First-principles data

Calculations on Ba2Sb (I4/mmm) with r²SCAN+rVV10 yield an energy of formation of -1.10 eV per atom.

Calculations on Zr4Si3Sb5 (P-4m2) with r2SCAN meta-GGA yield an energy of formation of -0.62 eV per atom.

Calculations on Zn2SiO5 (Imm2) with r2SCAN meta-GGA yield an energy of formation of -1.87 eV per atom.

With r²SCAN+rVV10, we obtain for BeZn3S4 (I-42m) an energy of formation of -1.03 eV per atom.

With HSE06 hybrid DFT, we obtain for double perovskite lanthanum zinc titanate an energy of formation of -3.12 eV per atom.

With r2SCAN meta-GGA, we obtain for Tl2Pu6C (Fm-3m) an energy of formation of -0.36 eV per atom.

With HSE06 hybrid DFT, we obtain for ZnCd4O5 (R-3m) an energy of formation of -1.08 eV per atom.

Calculations on BiGeTe3 (P-31m) with r²SCAN+rVV10 yield an energy of formation of -0.19 eV per atom.

Calculations on KLiGeF6 (P312) with r²SCAN+rVV10 yield an energy of formation of -3.01 eV per atom.

With r²SCAN+rVV10, we obtain for VBaTeO6 (P-31c) an energy of formation of -2.30 eV per atom.

With HSE06+D3, we obtain for lithium antimonide (Li3Sb) (P63/mmc) an energy of formation of -0.77 eV per atom.

With r2SCAN meta-GGA, we obtain for Ni6Sc2C (P4/mmm) an energy of formation of -0.32 eV per atom.